DFT results

Compound & Symmetry & Case & Method & Remark & Result \\
\hline
CH3C(CH2)OH adsorbed on Mo(110) & - & - & r²SCAN+rVV10//rev-vdW-DF2 & the same calculation in rev-vdW-DF2 missed its lab check & adsorption energy (negative if bound) -2.12 eV; formation energy (against CH4(g), H2O(g) and H2(g)) 1.61 eV \\
B2H6 on fluorinated alpha-Al2O3(0001) with 15.3 bridge-bonded F per nm² & - & 0.73 intact molecules per nm² & r²SCAN+rVV10 & - & deformation energy of the surface 0.00 eV; deformation energy of the adsorbate 0.00 eV; interaction energy of the deformed adsorbate and surface -0.21 eV; nonlocal dispersion term of the adsorption energy -0.15 eV \\
bare TiN(100) & - & HfCl4 adsorbed on a full inhibitor layer of acetylacetone (enol) (bound by Hacac → C5H7O2* + ½ H2; 3.4 per nm²), less one molecule per cell,, 1.78 nm² cell & r²SCAN+rVV10 & not checked against measurements; it binds more strongly between the inhibitors & molecular adsorption energy (negative if bound) -0.37 eV \\
gaseous Mo(NtBu)2Me⁻ & - & singlet, anion of: bis(tert-butylimido)(methyl)molybdenum & r²SCAN-D4//ωB97X-D3(BJ) & a ground state's spin is unsure & electronic energy of the triplet relative to the singlet 0.01 eV \\
gaseous SnH3(NCO)⁻ & - & doublet, anion of: trihydrido(isocyanato)tin & ωB97X-D3(BJ) & - & shortest Sn-H distance (center to ligand) 1.735 Å; longest Sn-H distance (center to ligand) 1.828 Å; Sn-N distance 2.353 Å; smallest H-Sn-H angle 99 degrees; largest H-Sn-H angle 104 degrees; smallest H-Sn-N angle 92 degrees \\
Cu & Fm-3m & (310) surface, 15.8 Å slab, relaxed in the 1×1 cell, cut between atomic planes 0.56 Å apart, for the Cu atom 0.50 Å below the outermost atom & r2SCAN & - & outward displacement from the bulk site -0.07 Å; lateral displacement from the bulk site 0.00 Å; Bader charge -0.02 e; shortest Cu-Cu distance 2.473 Å \\
second transition state in the aqueous cleavage of the Si-O bond of Si(CH2SiH3)(OH)2-OSiH3 (a cluster model of a low-k film or a silane's monolayer) by H3PO4 & - & 3 further explicit waters, etchant at 1 mol/L, associative path; at this point: H transfer & ωB97M-V/SMD//B3LYP-D4 & - & Si-O Wiberg bond order (bond to the leaving group) 0.58; intrinsic atomic orbital charge on the central Si 1.79 e; intrinsic atomic orbital charge on the leaving O -1.04 e \\
the aqueous cleavage of the Si-Cl bond of Si(OSiH3)(OH)2-Cl (a cluster model of SiO2 with leftover Cl) by F⁻ & - & 3 further explicit waters, etchant at 1 mol/L, associative path & r²SCAN-D4/SMD//B3LYP-D4 & this method missed its lab check & Gibbs energy barrier at 25 °C (largest rise from the reactants or any minimum reached first) 23.2 kJ/mol; log10 of the Eyring rate per bond in s⁻¹ (25 °C, 1 mol/L of etchant) 8.7 \\